Simulation summary

r2SCAN gives tetragonal IrRh₄ (1 1 0) [No. 87] (8.5 Å film) an electronic density of states near the Fermi level (within about 0.2 eV) of 1.388 states/eV per atom.
r2SCAN predicts that tetragonal Nb₂VAu₂ (0 0 1) [No. 139] (7.6 Å film) (remark: doubtful) has an electronic density of states near the Fermi level (within about 0.2 eV) of 1.077 states/eV per atom.
rev-vdW-DF2 predicts that monoclinic Sc₅MoN₆ (0 1 0) [No. 12] (9.3 Å film) has an electronic density of states near the Fermi level (within about 0.2 eV) of 0.523 states/eV per atom.
r2SCAN gives Ag3Cu2Al3 [P3m1] an electronic density of states near the Fermi level (within about 0.2 eV) of 0.290 states/eV per atom.
HSE06 gives monoclinic Fe₆Ga₂Al [No. 12] an electronic density of states near the Fermi level (within about 0.2 eV) of 0.225 states/eV per atom, a spin polarisation near the Fermi level of -16.65 % and a highest spin magnetic moment among all atomic sites of 2.919 μB.
r²SCAN+D3(BJ)-ATM gives tetragonal AgCu₄Al₂ (1 0 0) [No. 139] (4.5 Å film) (remark: doubtful) an electronic density of states near the Fermi level (within about 0.2 eV) of 0.422 states/eV per atom.
SOGGA gives the (110) surface of LaYAg2 [Fm-3m] (7.8 Å film) (remark: doubtful) an electronic density of states near the Fermi level (within about 0.2 eV) of 1.209 states/eV per atom.
optB88-vdW predicts that a two-dimensional crystal of orthorhombic LaTe₂S [No. 63] (2 layers) has an electronic density of states near the Fermi level (within about 0.2 eV) of 0.186 states/eV per atom.
HSE06 gives hexagonal Ti₄GaC₂As [No. 187] an electronic density of states near the Fermi level (within about 0.2 eV) of 0.411 states/eV per atom.
HSE06 predicts that monoclinic Au₂SnBi₂ [No. 11] (remark: doubtful) has an electronic density of states near the Fermi level (within about 0.2 eV) of 0.305 states/eV per atom.
HISS predicts that a (001) thin film of Mg₆Pt₅Ag (about 14 Å thick ({101} on the underlying tetragonal axes), with In for the outermost Mg) has an electronic density of states near the Fermi level (within about 0.2 eV) of 0.228 states/eV per atom.
PBEsol+SOC gives rhombohedral Ti₇Co₆ (101̄1) [No. 166] (4.2 Å film) an electronic density of states near the Fermi level (within about 0.2 eV) of 1.376 states/eV per atom, a highest spin magnetic moment among all atomic sites of 0.805 μB and a largest orbital moment magnitude on any atom of 0.065 μB.
HISS gives a (100) thin film of SrAu₄ZnIn (about 7 Å thick, with Pt for the outermost Au) an electronic density of states near the Fermi level (within about 0.2 eV) of 0.353 states/eV per atom.
HSE06 predicts that the (110) surface of Rb2TcCl2I4 [C2/m] (18.3 Å film) (remark: doubtful: the run may have ended in a false, metastable or unconverged electronic or spin state) has an electronic density of states near the Fermi level (within about 0.2 eV) of 0.461 states/eV per atom.
r2SCAN predicts that cubic Ti₂Co₆B (1 1 1) [No. 225] (4.2 Å film) (remark: doubtful) has an electronic density of states near the Fermi level (within about 0.2 eV) of 0.834 states/eV per atom, a spin polarisation near the Fermi level of -63.55 % and a highest spin magnetic moment among all atomic sites of 1.321 μB.
r2SCAN predicts that tetragonal MgY₃Ir₂ [No. 123] has an electronic density of states near the Fermi level (within about 0.2 eV) of 0.542 states/eV per atom.